With hybrid DFT (HSE06), we obtain for F on O's site next to interstitial F in InGaZnO4 (P2/m) (Ga and Zn ordered in rows, charge +2, spin 1, on the O site with 2 Ga and 2 Zn at a mean 1.99 Å, about C1 symmetry, nucleus: O with 1 Ga at 1.94 Å and 2 Zn at 2.05 Å, with the most spin) (remark: the defect's images may have set the spin's place) a spin-up minus spin-down p occupation in the atom's PAW sphere of 0.634 electrons.